Simulation summary

[DFT-r2SCAN] gallium zinc oxide (amorphous, 1 Ga per 1 Zn), Ga atom (neighbours O at 1.80, 1.84 and 1.86 Å; nearest metal Zn at 2.84 Å; 2.02 Å from the defect) with the most spin in its sphere at an O vacancy (charge +1; the missing O was bonded to 2 Ga and 2 Zn; nearest metals Zn at 1.9 Å, Ga at 2.0 Å, Ga at 2.5 Å, Zn at 2.6 Å and Zn at 3.1 Å) (remark: not checked against measurements; a learned potential made the glass; this method's Ga and In couplings were 30 to 70% too small in two measured radicals; the isotropic part lacks core polarization; this form is never the stable one in HSE06): isotropic hyperfine parameter for ⁶⁹Ga = 804 MHz, principal hyperfine parameter A_ii(⁶⁹Ga), smallest by absolute value = 750 MHz, intermediate-magnitude principal component of the gallium-69 hyperfine interaction = 757 MHz, ⁶⁹Ga HFC tensor principal value of greatest magnitude = 904 MHz
[LAK on r²SCAN geometries] a-InGaZnO4 model prepared by cooling at 3 K/ps, Ga atom (neighbours O at 1.83, 1.88, 1.88 and 1.88 Å; nearest metal In at 3.18 Å; 2.4 Å from the defect) at interstitial H (charge 0; as H on metal; nearest metals Zn at 1.8 Å, Ga at 2.1 Å, Ga at 2.4 Å, Ga at 2.6 Å and Ga at 3.3 Å) (remark: a learned potential made the glass; the structure isn't a minimum in HSE06; the isotropic part lacks core polarization; this form is never the stable one in HSE06): isotropic hyperfine parameter for ⁶⁹Ga = -40.7 MHz, principal hyperfine parameter A_ii(⁶⁹Ga), smallest by absolute value = -39.0 MHz, intermediate-magnitude principal component of the gallium-69 hyperfine interaction = -40.7 MHz, ⁶⁹Ga HFC tensor principal value of greatest magnitude = -42.2 MHz
[DFT-r2SCAN] indium gallium oxide (amorphous, 1 In per 5 Ga), Ga atom (neighbours O at 1.93, 1.94, 1.97, 1.97 and 1.98 Å; nearest metal Ga at 2.84 Å; 2.22 Å from the defect) at interstitial H (charge 0; as unbonded H; nearest metals Ga at 2.2 Å, Ga at 2.9 Å, Ga at 3.0 Å, Ga at 3.1 Å and Ga at 3.1 Å) (remark: a learned potential made the glass; this method's Ga and In couplings were 30 to 70% too small in two measured radicals; the isotropic part lacks core polarization; this form is never the stable one in HSE06): isotropic hyperfine parameter for ⁶⁹Ga = -116 MHz, principal hyperfine parameter A_ii(⁶⁹Ga), smallest by absolute value = -100 MHz, intermediate-magnitude principal component of the gallium-69 hyperfine interaction = -123 MHz, ⁶⁹Ga HFC tensor principal value of greatest magnitude = -125 MHz
[HSE06 on r²SCAN geometries] amorphous Ga-Zn oxide (Ga:Zn = 1:2), Ga atom (neighbours O at 1.86, 1.86, 1.87 and 1.89 Å; nearest metal Zn at 3.01 Å; 2.33 Å from the defect) at an O vacancy (charge +1; the missing O was bonded to 2 Ga and 1 Zn; nearest metals Zn at 1.8 Å, Ga at 1.9 Å, Ga at 2.3 Å, Zn at 2.8 Å and Ga at 3.4 Å) (remark: not checked against measurements; a learned potential made the glass; it may ionize in a larger cell; this method's Ga and In couplings were 30 to 70% too small in two measured radicals; the isotropic part lacks core polarization; this form is never the stable one in HSE06): isotropic hyperfine parameter for ⁶⁹Ga = 55.3 MHz, principal hyperfine parameter A_ii(⁶⁹Ga), smallest by absolute value = 53.2 MHz, intermediate-magnitude principal component of the gallium-69 hyperfine interaction = 53.8 MHz, ⁶⁹Ga HFC tensor principal value of greatest magnitude = 58.8 MHz